{"formula": "ZnVO(PO4)", "sg": "C2/c", "case": "(100) surface", "xc": "r²SCAN+U", "H adsorption energy at an anion site [eV]": 0.50}
{"formula": "SrLaMgTaO6", "sg": "Pc", "case": "(010) surface", "xc": "r2SCAN meta-GGA", "H adsorption energy at an anion site [eV]": 0.19}
{"formula": "Li4Ti2V3O10", "sg": "P-1", "case": "(121) surface, on: anion", "xc": "r²SCAN+U", "H adsorption energy at an anion site [eV]": -0.12}
{"formula": "(010) W₂MnYO₈ surface", "sg": "Pc, #7", "case": "on: anion", "xc": "r²SCAN+U", "H adsorption energy at an anion site [eV]": 0.02}
{"formula": "(11-20) WMn₃O₆ surface", "sg": "R-3, #148", "xc": "r²SCAN+U", "H adsorption energy at an anion site [eV]": -0.39}
{"formula": "(121) FeNdO₃ surface", "sg": "Pnma, #62", "case": "on: anion, u: Fe 1", "xc": "r²SCAN+U with 1 eV on Fe", "H adsorption energy at an anion site [eV]": -0.78}
{"formula": "(010) W₂CuLi₂O₈ surface", "sg": "P-1, #2", "case": "on: anion", "xc": "r²SCAN+U", "H adsorption energy at an anion site [eV]": -1.26}
{"formula": "(010) alpha-TaBiO₄ surface", "xc": "r2SCAN meta-GGA", "H adsorption energy at an anion site [eV]": 0.37}